Q: What does r2SCAN+rVV10 give for C12H12Br2N2Zn (P-1)?
A: The electron density of states mass is 5.1 m_e, the effective density of conduction states at 300 K is 2.9e+20 per cm³, the distance to the next conduction band is 0.01 eV, the hole mass is 22 m_e, the hole density of states mass is 14 m_e and the effective density of valence states at 300 K is 1.4e+21 per cm³.